According to r2SCAN meta-GGA, the LaWB4 (130) surface [Cmmm, #65] has a work function Φ of 3.8 eV.
At the r2SCAN+rVV10 level, the baddeleyite-type niobium oxynitride (011) surface [P21/c, #14] shows a surface energy γ of 1.9 J/m².
At the r2SCAN meta-GGA level, Bi2Te3-type indium(III) telluride shows an rms Fermi velocity of 6.66 10⁵ m/s, an a-axis plasma energy ħω_p of 2.48 eV, a plasma frequency along the b axis of 2.48 eV and a plasma frequency for light polarized along c of 3.36 eV.
At the r2SCAN meta-GGA level, Mg5Al6O14 [P-1, #2] shows a formation energy per atom of -3.2 eV atom⁻¹.
According to r2SCAN with independent particles and HSE06's gap, CuSbTeSe [P21/m] has a spread of the absorption onset energy E_onset between polarisations of 0.24 eV, an ion-clamped dielectric constant within the independent-particle approximation (IPA) of 14.81, a theoretical maximum solar cell efficiency for a film 30 nm thick of 14.2 % and an absorption coefficient at 589 nm of 34.12 per μm.
At the HSE06+D3 level, Cu2GeSiHI3 [P3m1] shows a calculated smallest direct gap of 1.38 eV, a calculated band gap with SOC of 1.06 eV, a density of 5.23 g/cc and a signed distance to the hull of all other phases (positive above) of 98 meV per atom.
According to r2SCAN+U, Ruddlesden–Popper Sr3V2O7 has a B_0 of 144 GPa.
According to r2SCAN meta-GGA, Pt2InBi [P-6m2, #187] has a V/N of 22 Å³/atom.